Experimentally, NaCrS2 (R-3m) has an ordered moment of 2.48 μB (for Cr, powder neutron diffraction). According to GGA-PBEsol, O3-type sodium thiochromite has a largest spin moment on one atom of 2.889 μB.